When the (100) surface plane of ordered Ga₀.₂₅Al₀.₇₅ in No. 11 (13.3 Å thin film) is calculated with PET-OMat-S (machine-learned potential), the surface energy is 0.62 J m⁻².
When the (101̄0) surface plane of GaInO₃ II (11.5 Å thin film) is calculated with PBEsol, the surface energy is 1.05 J m⁻².
When the (100) surface plane of NiPd in No. 59 (9.4 Å thin film) is calculated with EAM (force field), the surface energy is 1.81 J m⁻².
We ran PBEsol on the (100) surface of TiNbO4 in I-4m2 (3.9 Å film) and found that its surface energy is 0.61 J m⁻².
When the (0001) surface plane of Bi₂O₃ in No. 167 (4.6 Å thin film) is calculated with PBE+D3(BJ) (remark: doubtful: it includes the strain energy of another functional's geometry), the surface energy is 0.65 J m⁻².
When the (100) surface plane of ordered Zr₀.₅Hf₀.₅Se₂ in No. 119 (10.5 Å thin film) is calculated with PET-OMAD-S (machine-learned potential), the surface energy is 0.36 J m⁻².
When the (100) surface of InGaAlSb3 in Imm2 (8.9 Å film) is calculated with PBEsol+D3 (remark: doubtful: it includes the strain energy of another functional's geometry), the surface energy is 0.68 J m⁻².
When the (110) surface plane of ZrHfCN in No. 123 (9.2 Å thin film) is calculated with PBE, the surface energy is 1.45 J m⁻².
We ran MACE-MPA-0 (machine-learned potential) on the (001) surface plane of C54-TiSi₂ (4.3 Å thin film) and found that its surface energy is 1.72 J m⁻².
We ran PBEsol on the (010) surface plane of ZnCd₂Te₃ in No. 44 (20.2 Å thin film) and found that its surface energy is 0.28 J m⁻².
When the (110) surface plane of CsCl-type RuTi (4.4 Å thin film) is calculated with PET-OMAD-S (machine-learned potential), the surface energy is 2.42 J m⁻².
We ran PBEsol on the (110) surface plane of AlGaSc₂N₄ in No. 123 (10.8 Å thin film) and found that its surface energy is 1.08 J m⁻².